Calculations on the Ca4Y2Mn3Al9 (02-21) surface (space group No. 164) with DFT-r2SCAN yield a surface energy of 1.17 J/m2. Calculations on Ti4NiBe3 (space group No. 229) with DFT-r2SCAN yield a bulk modulus of 138 GPa. With DFT-r2SCAN, we obtain for YMo2N3 (space group P-31m) a volume of 12.2 Å³/atom. Calculations on Li2ZnGe (space group F-43m) with DFT-r2SCAN yield a density of 4.45 g/cm³ and a cohesive energy of 2.49 eV/atom. As measured, Li2ZnGe (low-temperature β, Li2ZnSi type, P-3m1) has a density of 3.77 g/cm³ (X-ray density, X-ray diffraction). Calculations on MnFeGa2Rh4O12 (space group No. 25) with r²SCAN+U yield a net magnetic moment of 0.05 μB/atom. With DFT-r2SCAN, we obtain for HoMnB4 (space group No. 55) a formation energy of -0.69 eV/atom. Calculations on K3LuF6 (space group No. 14) with r²SCAN0 yield a computed least direct gap of 9.64 eV, a computed band gap with spin-orbit coupling of 9.35 eV, a density of 3.76 g/cm³ and an energy above competing phases of 13 meV/atom. Calculations on CoPd6AuSe4S4 (space group No. 81) (double counting: fixed, bands: pbesol, kelvin: 600) with PBEsol+DMFT at 600 K with a fixed double counting yield a magnetic ions' share of the states at the poorer edge of the gap by DMFT, taken as 0 if there is no gap or a wide band sets it of 0.00 %. With DFT-r2SCAN, we obtain for LiAl5S8 (space group No. 216) a net magnetic moment of 0.00 μB/atom. Calculations on NaV3O8 (sodium trivanadate) (space group No. 11) with DFT-HSE06 yield a computed least direct gap of 3.37 eV. Calculations on the ZrFe3Co8Al4 (001) surface (space group No. 123) with DFT-r2SCAN yield a surface energy of 2.39 J/m2. With r²SCANh, we obtain for GaRhSb2O8 (space group Imm2) a net magnetic moment of 0.00 μB/atom.